ordered VMo0.5W0.5 (Pmmm) by optB86b-vdW (remark: doubtful: it includes the strain energy of another functional's geometry) => alloy formation enthalpy from the Cmmm parent compounds VMo and VW 1.225 meV/atom